First-principles data

| compound | system | theory | remark | result |
|---|---|---|---|---|
| freestanding (011)-oriented HfO$_{2}$ thin film 12 cation layers thick, cut from the ferroelectric orthorhombic Pca2_1 phase | polar axis c, bare | r²SCAN+rVV10 | not checked against measurements; it may have no barrier to the lower form; only metastable | CN_eff (cation layer 1 from the polarization's positive face) 5.3; CN_eff (cation layer 2 from the polarization's positive face) 6.7 |
| free-standing (211) slab of antipolar orthorhombic (Pbca) ZrO$_{2}$ with 5 cation layers | indexed on a 10.1 × 5.3 × 5.1 Å cell, with 4 × (O replaced by NH) on each face per 91 Å² cell | r²SCAN+rVV10 | not checked against measurements | effective co-ordination number of cation layer 1, counting inwards from each face and averaging the two 5.7; effective co-ordination number of cation layer 2, counting inwards from each face and averaging the two 6.8; effective co-ordination number of cation layer 3, counting inwards from each face and averaging the two 6.8 |
| free-standing rutile (P42/mnm) GeO$_{2}$(101) slab with 6 cation layers | 2×1 cell, with 2 NH3 taken up on each face per 46 Å² cell | r²SCAN+rVV10 | not checked against measurements | effective co-ordination number of cation layer 1, counting inwards from each face and averaging the two 5.2; effective co-ordination number of cation layer 2, counting inwards from each face and averaging the two 6.0; effective co-ordination number of cation layer 3, counting inwards from each face and averaging the two 6.0 |